DFT results

monoclinic hafnia, Cu_Hf center, N↑ − N↓ equivalent to 1 μB at q = 0 and 2 μB at q = -1, higher-lying local minimum at q = -1
functional: HSE06
remark: the same atoms are lower as another defect; the host also self-traps holes; such energies were too low in their lab check
classical (Franck-Condon) emission energy for radiative hole capture at charge -1: 0.16 eV
vertical photoionisation energy for hole release from charge state 0: 2.40 eV